Calculated properties

r2SCAN on r2SCAN+rVV10 geometries predicts that a Wulff-shaped particle of θ (C2/m) Al2O3 (bare, from bulk and surface energies alone) (remark: the same calculation in r2SCAN+rVV10 missed its lab check) has an equivalent sphere diameter below which it is more stable than the α (corundum, R-3c) phase (at that phase's density) of 5.8 nm.